DFT results

r²SCAN+rVV10 gives an N atom (in C7H12NZr; bonded to 2 C and Zr, and to Zr of the surface) of the adsorbed product of the step O-Zr(C5H5)(NMe2)2* → O-ZrH(C5H5)(NMe2)* + MeN=CH2 (earlier: ZrCp(NMe2)3 binds at O-H and loses NMe2 as HNMe2) on ZrO₂(-111) (monoclinic, hydroxylated, bridging OH at 4.5 nm⁻²) (θ = 0.75 nm⁻²) (remark: the product may have lower forms) an internuclear distance of the nitrogen-carbon bond of 1.46 Å, an internuclear distance of the nitrogen-zirconium bond of 2.21 Å, an adsorbate–surface N–Zr bond length of 2.48 Å and a perpendicular height above the outermost heavy atom of the adsorbate-free substrate of 1.0 Å.